First-principles data

formula; space group; case; theory; remark; result
InAl3P2Sb2; R3m; Sn substitutional on Sb (next to 4 Al), 1 in 8; HSE12s; -; calculated electronic gap between occupied and empty levels 0.000 eV
Rb2CuAuCl2Br4; I4/mmm; S substituting for Br, 1 in 12; DSH; doubtful; calculated electronic gap between occupied and empty levels 0.000 eV
Ga2Al4As3Sb3; Pm; neutral As vacancy (site 2 of 3), 24-atom cell; DFT-LDA; -; calculated electronic gap between occupied and empty levels 0.000 eV
double perovskite Ca2NiWO6; -; N substitutional on O (site 3 of 3), 1 in 24; DFT (PBEsol); -; calculated electronic gap between occupied and empty levels 0.000 eV
rock-salt GaN; Fm-3m; Mo substitutional on Ga, 1 in 27; HISS; -; "calculated electronic gap between occupied and empty levels 1.923 eV; net spin magnetic moment per cell 3 μB; maximum site-projected spin moment 1.974 μB"
rhombohedral LaGaO3; -; Ru substitutional on Ga, 1 in 8; HSE06 hybrid DFT; -; "calculated electronic gap between occupied and empty levels 2.215 eV; net spin magnetic moment per cell 1 μB; maximum site-projected spin moment 0.829 μB"
AgSn2As3; Cc; -; HSE06 hybrid DFT; -; calculated electronic gap between occupied and empty levels 0.042 eV
SrLa2RuO6; R-3; -; TPSS; -; calculated electronic gap between occupied and empty levels 0.343 eV